{"compound": "WPb2", "space_group": "P6_222, #180", "system": "(0001) face, thickness t = 5.1 Å", "method": "DFT-PBE", "E_surf [J/m²]": 0.35}
{"compound": "ZrPtSi2", "space_group": "Pmc2_1, #26", "system": "neutral antisite Pt on the Zr sublattice (PtZr), 32-atom supercell, referenced to the pure elements", "method": "DFT-PBEsol", "E_form [eV]": 0.15}
{"compound": "PbSi2C3", "space_group": "Imm2, #44", "system": "Ge on the Si site (GeSi), substituted fraction x = 1/10", "method": "PBEsol+D3(BJ)", "remark": "doubtful: it includes the strain energy of another functional's geometry", "substitution energy [eV]": 1.26}
{"compound": "Ge4SnSiN8", "space_group": "Pm, #6", "method": "PET-OMAD-S (machine-learned potential)", "ΔH_f [eV atom⁻¹]": -0.25}
{"compound": "TlBS3", "space_group": "P2_1/c, #14", "method": "HSE06@PBE", "calculated minimum direct band gap [eV]": 2.765}
{"compound": "In4Al4S3Se5", "space_group": "Pm, #6", "method": "DFT (LDA)", "harmonic mean of the directional hole effective masses [mₑ]": 0.283}
{"compound": "1T-tin diselenide", "system": "2D sheet, 1 ML", "method": "DFT (LDA)", "ionisation energy [eV]": 6.18}
{"compound": "PbSnSSe", "space_group": "R3m, #160", "system": "(11-20) face, thickness t = 8.5 Å", "method": "DFT (LDA)", "ionisation energy [eV]": 4.87}
{"compound": "Na4Au2CSe", "space_group": "Amm2, #38", "system": "P on the Se site (PSe), substituted fraction x = 1/4", "method": "PW91", "remark": "doubtful: it includes the strain energy of another functional's geometry", "substitution energy [eV]": 1.40}
{"compound": "HfZr2TiO8", "space_group": "I-4, #82", "system": "Fe on the Ti site (FeTi), substituted fraction x = 1/4", "method": "DFT-PBEsol", "calculated ε(lowest unoccupied) − ε(highest occupied) [eV]": 0.735}
{"compound": "ordered In0.5Al0.5P", "space_group": "R3m, #160", "system": "(11-20) face, thickness t = 8.0 Å", "method": "DFT-HSE06", "ionisation energy [eV]": 5.95}
{"compound": "ZnCdSe2O6", "space_group": "P2_1/c, #14", "method": "DFT-r2SCAN", "remark": "doubtful: it includes the strain energy of another functional's geometry", "ΔH_f [eV atom⁻¹]": -1.16}